First-principles data

Task: estimate the rSCAN result for hcp nickel.
Answer: net magnetization 0.8 μ_B/atom
In the lab, Ni (Fm-3m) shows a saturation moment per atom of 0.604 μB (extrapolated to 0 K).

Q: What does GGA-PBE give for CoReB in Pnma, No. 62?
A: The E_form is -0.3 eV/atom.